Task: estimate the HSE06 result for a Sn_{Mg} center (12-fold site) in BaMg6Al2 in P4/mmm, No. 123 (1/48 substitution).
Answer: substitution energy -0.62 eV

Q: What does r2SCAN give for Hg substituting for Al in Au5Ag4Al in P4/mmm (1 in 4)?
A: The substitution energy is 1.55 eV.